{"compound": "gas-phase reaction NbI5 + H2O → NbI4(OH) + HI", "method": "PBE0-D3(BJ)", "remark": "not checked against measurements; the barrier from the reactants' complex may be much higher", "ΔH‡ (298 K), one step, relative to separated reactants [kJ/mol]": 24.1, "ΔS^‡ of the elementary step at 298 K and 1 bar, vs. separated reactants [J/(mol K)]": -145}